{"compound": "clean InAs(111)B-2×2", "system": "neutral Zn atom on In's site, 1.92 nm² cell", "method": "rev-vdW-DF2//r2SCAN+rVV10", "remark": "r2SCAN+rVV10 missed its lab check", "segregation energy, 6th atomic layer → 2nd atomic layer (negative = favourable) [eV]": 0.09, "energy of the atom in the fourth layer relative to the sixth layer [eV]": 0.05}
{"compound": "a-InGaZnO (In:Ga:Zn = 1:4:1)", "system": "O atom (bonded to 2 In, 1 Ga and 1 Zn; 3.67 Å from the defect) at interstitial H (charge +1; as a hydroxyl; nearest metals Ga at 2.3 Å, Ga at 2.4 Å, Ga at 2.7 Å, Ga at 3.0 Å and Ga at 3.0 Å)", "method": "LAK on r2SCAN geometries", "remark": "such values missed their lab check; a learned potential made the glass", "nuclear quadrupole coupling constant C_Q of ¹⁷O [MHz]": -2.10}
{"compound": "an SnS-type monolayer of Si2SeTe (Si and Se above, Si and Te below)", "system": "in a form with no polar shift, on the polar form's lattice", "method": "r2SCAN+rVV10", "remark": "not checked against measurements; the gap closes away from the polar form, so it's sensitive to the k-mesh", "energy relative to the polar phase [meV per 4-atom cell]": 406.57}
{"compound": "polar orthorhombic (Pca21) HfO2 with La on 6.25% of the cation sites and compensating vacancies on 1.56% of the O sites", "system": "(001) film at -3% biaxial strain, one quasi-random Hf30La2O63 cell, uniform polarization reversal with the polar and spacer layers swapping roles", "method": "DFT (LDA)", "remark": "not checked against measurements", "polarization reversal barrier [meV per formula unit]": 74.2, "energy of the switched state relative to the initial state, with the dopant sites unchanged [meV per formula unit]": 47.1, "spontaneous polarization Ps (half the switched charge along c) [μC/cm2]": 60.2}
{"compound": "a-InGaZnO (In:Ga:Zn = 1:1:4)", "system": "O atom (bonded to 1 Ga and 2 Zn at 1.85 to 1.92 Å), no defects, quench #5", "method": "r2SCAN with semicore states", "remark": "such values missed their lab check; a learned potential made the glass", "nuclear quadrupole coupling constant C_Q of ¹⁷O [MHz]": 5.94}
{"compound": "hexagonal La₂O₃", "system": "Si_La, charge 0, spin 1/2, about Cs symmetry, nucleus: O with 4 La at 2.33 to 2.44 Å, 2.44 Å from the atom with the most spin, mean of 2 alike", "method": "PBEsol on HSE06 geometries", "remark": "this charge is never the stable one; probably depends on the cell's size", "¹⁷O A_iso [MHz]": -0.22, "¹⁷O anisotropic hfi parameter (A∥ − a)/2 [MHz]": -3.22, "¹⁷O NQCC [MHz]": 0.86, "net spin within the atom's Voronoi cell [electrons]": 0.068}
{"compound": "O_i near the a-Al₂O₃/a-SiO₂ interface", "system": "in amorphous Al₂O₃, 2.0 Å away from interface 1, relaxed coordination 1 × Al + 1 × O in charge state +1 and 3 × Al in charge state -2", "method": "DFT-HSE06", "remark": "one site in one model; this method missed its lab check", "isotropic 17O hyperfine parameter at the most spin-polarized atom in charge state +1 [MHz]": -47.7}
{"compound": "densified glassy SiO₂ with a single Mo interstitial", "system": "defect charge 0, ensemble average over cells", "method": "DFT-r2SCAN", "remark": "the glass is a bond-switching model", "Q_Bader(Mo) at the initial minimum of the migration path [e]": 1.04, "total magnetic moment in the initial state of migration [μB]": 4, "Mo nearest-neighbor distance before migration [angstrom]": 1.99, "lattice strain energy of the amorphous network before the migration jump [eV]": 5.59}
{"compound": "wurtzite BeO", "system": "Vac_O-B_Be pair, C3v-symmetric defect, net charge +1", "method": "HSE06 at r2SCAN's lattice", "interatomic distance d_B–O from the defect B, averaged over 3 adjacent O atoms [angstrom]": 1.522}
{"compound": "antiferrodistortive TiSrO₃", "system": "Pd_Ti, charge -1, spin 1/2, about C1 symmetry, nucleus: O with 1 Ti at 1.82 Å, 1 Pd at 2.13 Å and 3 Sr at 2.56 to 2.76 Å, 2.13 Å from the atom with the most spin, mean of 2 alike", "method": "DFT-HSE06", "remark": "some of the distortion may be the host's own", "p-orbital spin population in the atom's PAW sphere [electrons]": 0.093}
{"compound": "Cl-decorated O vacancy near the interface of amorphous HfO₂ on amorphous SiO₂", "system": "2.7 Å into the a-HfO₂ from interface 1", "method": "DFT-HSE06", "remark": "one site in one model; the glass itself may hold the carrier; involves a charge at which the stack's own anions bond to each other; this method missed its lab check", "thermodynamic charge-state transition energy (+3/+1) measured from the valence band top of amorphous HfO₂ [eV]": 0.78}
{"compound": "H abstraction from Co(acac)3* by the Co(0001) surface to form Co(CH₃C(O)CHC(CH₂)O)(acac)2* and H*", "system": "acac: acetylacetonate", "method": "harmonic transition-state theory on optB88-vdW//rev-vdW-DF2", "remark": "the same calculation in rev-vdW-DF2 missed its lab check on barriers; close to its periodic image, so may depend on the cell's size; the barrier may be far too high, as the path may not begin at the reactant's lowest pose; it probably has a faster way to split", "log10 of the forward rate coefficient in s⁻¹ at 200 °C": 6.4, "log10 of the forward rate coefficient in s⁻¹ at 300 °C": 7.5, "log10 of the forward rate coefficient in s⁻¹ at 400 °C": 8.2, "log10 of the reverse rate constant in s⁻¹ at 300 °C, per site at unit coverages": 5.1, "log10 γ at 300 °C, γ = reaction probability per gas-surface collision": 0.0}